First-principles data

At the DFT (PBEsol) level, alpha-germanium(IV) nitride (+3.6% [0001] uniaxial strain) shows a mean lateral strain ε_lat of -0.890 %. According to DFT (PBE), Cs2AgSbI6 (cesium silver antimony iodide) (space group P4/mmm, No. 123) (-2.25% [110] uniaxial strain) has a mean lateral strain ε_lat of 0.865 %. At the DFT (PBE) level, delta-Al3Ni2 (space group P-3m1) (+0.8% uniaxial strain along [0001]) shows a mean lateral strain ε_lat of -0.143 %. At the DFT (PBE) level, Fe2O3 (iron(III) oxide) (space group R-3c, No. 167) (+0.5% [1-100] uniaxial strain) shows a mean lateral strain ε_lat of -0.265 %. At the DFT (PBE) level, ordered Sn0.125Si0.375Ge0.5 (space group P-4m2, No. 115) (+1.6% [001] uniaxial strain) shows a mean lateral strain ε_lat of -0.416 %. According to DFT (PBE), Cd6S3Se2Te (space group P31m) (+1.5% uniaxial strain along [1-100]) has a mean lateral strain ε_lat of -0.519 %. According to DFT (PBEsol), Li2CrF6 (space group P42/mnm, No. 136) (+1% [001] uniaxial strain) has a mean lateral strain ε_lat of -0.207 %. According to DFT (PBE), Mg5Zn2O7 (space group I4/mmm, No. 139) (+1.2% [001] uniaxial strain) has a mean lateral strain ε_lat of -0.343 %. At the DFT (PBEsol) level, Ga2AlN2As (space group P3m1, No. 156) (+1.2% [11-20] uniaxial strain) shows a mean lateral strain ε_lat of -0.278 %. At the DFT (PBE) level, hcp zinc (space group P63/mmc, No. 194) (+1% [0001] uniaxial strain) shows a mean lateral strain ε_lat of -0.052 %. According to DFT-LDA, Pt2CuAl (space group P4/mmm, No. 123) (-1.5% [110] uniaxial strain) (remark: doubtful) has a mean lateral strain ε_lat of 0.492 %. At the DFT (PBEsol) level, ordered ZnS0.5Se0.25Te0.25 (space group P3m1, No. 156) (+4.5% [0001] uniaxial strain) shows a mean lateral strain ε_lat of -1.037 %.